Calculated properties

the reaction RuO(OH)* + H* → RuO* + H2O* on Ru(0001) was studied in harmonic transition-state theory on RPBE//rev-vdW-DF2 (remark: the saddle is only one stage's, and another may be higher; DFT didn't follow the whole path; the saddle is mainly another motion than the bond's breaking), where its log10 of the site-normalized forward rate constant in s⁻¹ at unit coverages, 200 °C equals 1.6, its log10 of the site-normalized forward rate constant in s⁻¹ at unit coverages, 300 °C equals 3.8, its log10 of the site-normalized forward rate constant in s⁻¹ at unit coverages, 400 °C equals 5.3 and its base-10 logarithm of the per-site reverse rate constant in s⁻¹ at 300 °C and unit coverages equals 6.4.